Q: What does rev-vdW-DF2 give for W(110) with adsorbed CH₃C(CH₃)N?
A: The net charge of the adsorbed species by Bader analysis is -1.07 e, the adsorbate-induced work function change, one adsorbate per 1.14 nm² is -0.49 eV and the largest harmonic frequency of the adsorbed species is 3025 1/cm.

Task: estimate the DFT-HSE06 result for a vacancy of Zn in InGaZnO4 (P2/m) (with its cations ordered, net spin 1 μB at charge -1 and 0 μB at charge -2) (remark: one charge is never the lowest (negative U); such values missed their lab check).
Answer: full width at half maximum of the emission band at 0 K for electron capture at charge -1 0.51 eV

Task: estimate the ωB97M-V/SMD//B3LYP-D4 with no outer waters result for the aqueous conversion of [Ru(C2H5O7P2)(OH)(H2O)3]⁻ (octahedral, doublet, ligand bound by 2 phosphoryl O, protonated at alcohol O and phosphoryl O) to [Ru(C2H4O7P2)(H2O)3]⁻ (octahedral, doublet, ligand bound by 1 alcohol O and 2 phosphoryl O, protonated at phosphoryl O) (balanced by liquid water; ligand, in any protonation state: 1-hydroxyethane-1,1-diphosphonate) (remark: not checked against measurements).
Answer: ΔG° at 25 °C 7.4 kJ mol⁻¹

Q: What does r²SCAN+rVV10 give for a free-standing (001) film of 8 cation layers cut from polar orthorhombic (Pca21) HfO2 (polar axis c, bare, faces named by its polarization as cut) (remark: not checked against measurements; the film left that phase as it relaxed, and what it became depends on the search)?
A: The average metal–oxygen bond distance for O bonded to 2 cations at the positively poled surface is 2.03 angstrom, the mean Bader charge q_B of μ_2-O at the surface on the positive side of the polarization is -1.28 e, the average metal–oxygen bond distance for O bonded to 3 cations at the positively poled surface is 2.04 angstrom, the mean Bader charge q_B of μ_3-O at the surface on the positive side of the polarization is -1.27 e, the average metal–oxygen bond distance for O bonded to 4 cations at the positively poled surface is 2.23 angstrom and the mean Bader charge q_B of μ_4-O at the surface on the positive side of the polarization is -1.36 e.